DFT results

Compound; System; Method; Remark; Result
amorphous In-Ga-O with In:Ga = 2:1; "O atom (bonded to 2 In and 1 Ga; 1.50 Å from the defect) at interstitial H (charge -1; as a hydroxyl; nearest metals Ga at 2.4 Å, In at 2.5 Å, In at 2.7 Å, In at 2.7 Å and In at 2.8 Å)"; LAK on r2SCAN geometries; "such values missed their lab check; a learned potential made the glass; metals trap two of the electrons, and in HSE06 such forms are almost never as stable as charge +1"; electric quadrupole coupling constant C_Q of the O-17 nucleus 3.23 MHz
4H-SiC(000-1), with one H on each top C atom, after adsorbing 4.1 H per nm²; reaction 1/2 H2(g) → H(surface), 0.98 nm² cell; RPBE//r2SCAN+rVV10; "r2SCAN+rVV10 missed its lab check on metals; a rebuilt layer, which a real surface needn't reach; on the hexagonally stacked one of this polytype's two terraces"; "ΔEr averaged over coverage from 0 to this value 0.42 eV; incremental reaction energy, averaged from 2.0 per nm² up to this coverage 0.44 eV"
YCl₂(H₂O)–OY(OH)₂(H₂O) in aqueous solution; initial state, bond at the dash not yet attacked; ωB97M-V/SMD//B3LYP-D4; -; "WBI(Y–O_leaving) 0.54; q_IAO(central Y) 1.39 e; IAO charge on the leaving O -0.82 e; HOMO eigenvalue -10.327 eV; orbital energy of the possibly diffuse LUMO 0.377 eV"
one magnesium atom on an unsupported 1H-WSe₂ monolayer with two neighbouring selenium vacancies on the upper side; adsorption geometry, approach from the underside; r2SCAN+rVV10; -; "Bader effective charge of Mg, positive for electron loss 1.02 e; Hirshfeld spin moment of Mg 0.68 Bohr magnetons; total magnetization 0.0 Bohr magnetons; d_min(Mg–Se) 2.68 Å"